Simulation summary

crystal; system; method; remark; core-level C 1s binding-energy shift (relative to C bonded to 2 O in gaseous CO2) [eV]; final-state (screening) part of the C 1s shift (relative to C bonded to 2 O in gaseous CO2) [eV]
bare monoclinic HfO2(001); C atom (bonded to 2 O, and to O and Hf of the surface) of intact adsorbed CO2, coverage 0.95 per nm²; r²SCAN ΔSCF on r²SCAN+rVV10 geometries; "not checked against measurements; the surface is metastable, as it has a lower form; less sure, as electrons probably drifted into a level that the hole pulls down"; -1.77; -2.92